Computed values

| Formula | Symmetry | Case | Functional | Result |
|---|---|---|---|---|
| monoclinic Al4PAs2Sb | No. 6 | - | PET-MAD-S 1.6 (machine-learned potential) | E_f -0.5 eV atom⁻¹ |
| ScCu2GaO4 | P-3m1 | - | SevenNet-l3i5+D3(BJ) (machine-learned potential) | cell volume per atom 12 A^3/atom |
| Al3Se2S | - | 2D form | DFT-PBE | mean nearest-neighbour distance 2.399 angstrom; thickness between the outermost atoms 5.022 angstrom; unit-cell parameter a 3.712 angstrom; cell length b 19.25 angstrom; avg. NN distance at the Al site (4 neighbors) 2.465 angstrom |
| rhombohedral LaNi3 | No. 166 | +1% biaxial strain in the (0001) plane, other dimensions held | DFT-PBEsol | strain energy 2.631 meV atom⁻¹; mean in-plane stress (negative in compression) 2.937 GPa |